Calculated properties

Within r²SCAN+rVV10, MgO(111), fluorinated (13.1 μ-F per nm²), with 1.1 HF adsorbed per nm² (lateral cell area of 0.92 nm²) (remark: from a provisional projection) is found to have an average ICOHP of the F-H bonds for added F coordinated to 1 H of -9.52 eV and an ICOBI-derived mean bond order of F–H bonds formed by added F having 1 H in the first coordination shell of 0.69.